Simulation summary

Calculations on a sheet of MoSeTe with DFT (r2SCAN) (remark: doubtful) yield a conduction band minimum below the vacuum level of 4.22 eV.
Calculations on a 2D form of germanium carbide (bilayer, 180° twist, C on top of Ge) with DFT-PBE yield a conduction band minimum below the vacuum level of 2.97 eV.
Calculations on a 2D form of BiSbTe3 (bilayer, 0° twist, Te over deeper-lying Te) with DFT (r2SCAN) (remark: doubtful) yield a conduction band minimum below the vacuum level of 4.36 eV.
With RPBE, we obtain for a 2D form of Ge2SbBiSe5 (180°-twisted bilayer with Se directly above non-interfacial Se) (remark: doubtful) a conduction band minimum below the vacuum level of 4.26 eV.
With HSE06@PBE, we obtain for a 2D form of gallium selenide (bilayer, 180° twist, Se on top of Ga) a conduction band minimum below the vacuum level of 3.66 eV.
Calculations on a 2D form of ZrSSe (parallel-stacked bilayer, Se on top of Se) with hybrid DFT (HSE06) (remark: doubtful) yield a conduction band minimum below the vacuum level of 4.95 eV.
Calculations on a sheet of CaCl2 (two layers, turned 180°, Cl over Cl) with optB88-vdW yield a conduction band minimum below the vacuum level of 2.67 eV.
Calculations on a 2D form of SnZnSe2 (parallel-stacked bilayer, Se on top of Se) with HSE03 (remark: doubtful) yield a conduction band minimum below the vacuum level of 5.63 eV.
With DFT (LDA), we obtain for a 2D form of ZrAsBr (parallel bilayer, As-on-Br stacking) (remark: doubtful) a conduction band minimum below the vacuum level of 3.90 eV.
With PBE+SOC, we obtain for a 2D form of germanium selenide (remark: doubtful) a conduction band minimum below the vacuum level of 3.57 eV.
With r2SCAN+rVV10, we obtain for a 2D form of PtSSe (parallel-stacked bilayer, Se on top of Se) (remark: doubtful) a conduction band minimum below the vacuum level of 5.42 eV.
Calculations on a sheet of SiSSe (two layers, turned 180°, Se over Se) with LDA+SOC (remark: doubtful) yield a conduction band minimum below the vacuum level of 5.77 eV.